Simulation summary

DFT (r2SCAN) predicts that pyrite-type MgSe2 has a largest principal value of the r2SCAN BTE lattice thermal conductivity tensor at 300 K of 6.42 W/(m K).
r2SCAN+rVV10 predicts that tetragonal Li2ZnSnSe4 (space group I-4) has a net spin moment of 0.00 μ_B/atom.
ensemble Monte Carlo (on r2SCAN's valleys corrected by HSE06) gives tetragonal ordered InAs0.5P0.5 (space group P-4m2) a percentage fall in electron velocity from its maximum on doubling the field of 31 %, an electron peak velocity v_peak of 2.86 10⁷ cm/s, a field strength at which the electron drift velocity rises to 90% of its maximum of 4.2 kV/cm, an electron mobility parallel to the electric field (Monte Carlo) of 9900 cm²/(V s), an electron peak-velocity field of 6.1 kV/cm and an electron v_avg from x = 0 to 50 nm under an applied field of 100 kV/cm of 6.09 10⁷ cm/s.
DFT (r2SCAN) gives orthorhombic Ca5In2Sb6 (space group Pbam) (temperature: 600, carriers: electrons, doping: 19) an electron mobility μe at 600 K along the second-highest-mobility axis (AMSET) of 44 cm²/(V s), a fraction of electron scattering due to polar phonons in the pure crystal at 600 K of 90 %, a polar optical phonon scattering rate of electrons in the pure crystal at 600 K of 92.6 per ps, a μe (n = 10¹⁹ cm⁻³, 600 K, AMSET) of 30 cm²/(V s), an AMSET n-type conductivity at 600 K for n = 10¹⁹ cm⁻³ of 55 S/cm and a maximum n-type power factor along the best axis at 600 K (AMSET) of 15.8 μW/(cm K²).
r2SCAN+U gives Cu2VO5 (space group C2/m) (remark: the magnetic order is undecided) a net spin moment of 0.12 μ_B/atom.
HSEsol predicts that orthorhombic TlBrCl (space group Fmm2) has an average volume per atom of 35.4 Å3/atom.
isotropic Eliashberg theory in r2SCAN gives rhombohedral La2PSe (space group R-3m) a superconducting critical temperature Tc from the isotropic Eliashberg equations of 0.0 K.
DFT (r2SCAN) predicts that the (001) surface plane of tetragonal CsAu2Sn2 (space group I4/mmm) has a WF of 1.82 eV.